Simulation summary

Crystal, Space group, Theory, Remark, Result
"I41/amd Sn(110) on Fm-3m MgO(100), fit 2", -, r2SCAN+rVV10, -, shortest interatomic distance across the interface 3.19 angstrom; interfacial dipole shift 0.715 eV
Pm-3m YZn(100) on I41/a ZrGeO4(001), -, r2SCAN+rVV10 with HSE06 band edges, this method failed a lab check: a barrier's change between two metals on one substrate, barrier height Φ_Bn 0.816 eV; barrier height Φ_Bp 5.01 eV
BiTi₈O₇(010) [Cmmm] on top of ZnCl₂(100) [Pna2₁], -, r2SCAN+rVV10, -, shortest interatomic distance across the interface 2.54 angstrom; interfacial dipole shift -2.04 eV
SrTiO₃(100) [Pm3̄m] on top of AuI(001) [P4₂/ncm], -, r2SCAN+rVV10, -, separation work 0.352 J/m^2; shortest interatomic distance across the interface 3.01 angstrom; interfacial dipole shift -0.755 eV
solid solution of vanadium in copper at a temperature of 900 K, -, DFT-r2SCAN, -, "grain-boundary segregation free energy ΔG_seg -0.326 eV; E_seg,min -0.405 eV; misfit volume ΔV 3.91 Å³"
B12 Os2 Re1 Ti8 V1, P2/m, DFT-PBEsol, -, incompressibility 274 GPa
ZnS(111)A [F4̄3m] on top of La₂O₃(0001) [P3̄m1], -, r2SCAN+rVV10, -, separation work 1.25 J/m^2; shortest interatomic distance across the interface 2.03 angstrom; interfacial dipole shift 1.07 eV
Pna21 ZnGeN2(100) on R-3m MgCN2(01-12), -, r2SCAN+rVV10 with HSE06 band edges, -, barrier height for holes going from ZnGeN₂ to MgCN₂ 0.425 eV; barrier height for electrons going from MgCN₂ to ZnGeN₂ -1.34 eV